Computed values

| compound | symmetry | system | expt. | theory | remark | result |
|---|---|---|---|---|---|---|
| strontium rhodium gallium nitride Sr$_2$RhGaN | P4/mmm, No. 123 | - | - | GGA-PBEsol | - | volume 21.5 A^3/atom |
| iron nickel antimonide FeNiSb | P$\bar{6}$2m, No. 189 | - | FeNiSb (C1_b half-Heusler, F-43m): saturation moment per atom = 0.787 μB | r²SCAN | not the ground state | magnetic moment 0.93 μ_B/atom |
| aluminum phosphide AlP | P4$_2$/mnm, No. 136 | constrained to the AlAs lattice | - | HSE | without LO-TO splitting | highest optical phonon frequency at Γ 404 1/cm |
| magnesium tin oxide MgSnO$_3$ | P2$_1$/m, No. 11 | uniaxial [010] strain of -2.4%, laterally clamped | - | GGA-PBEsol | - | E$_{strain}$ 5.987 meV per atom; uniaxial stress (+ tensile, − compressive) -6.191 GPa |
| In-La-Y-Al compound InLaYAl | F$\bar{4}$3m, No. 216 | - | - | PET-MAD-S 1.6 (machine-learned potential) | without LO-TO splitting | highest optical phonon frequency at Γ 183 1/cm |
| Zr4CO | P2/m | - | - | r²SCAN | - | lowest optical-branch frequency at the BZ center (negative for an imaginary mode) 112.2 1/cm |
| O | P3$_2$21, No. 154 | - | - | HSE06+D3 | - | calculated lowest direct band-gap energy E$_{dir}$ 6.606 eV |
| indium bismuth antimonide In$_4$BiSb$_3$ | I4mm, No. 107 | - | - | r2SCAN+D4 | - | near-Fermi-level density of states (DOS, window half-width ≈ 0.2 eV) 0.314 states/eV per atom |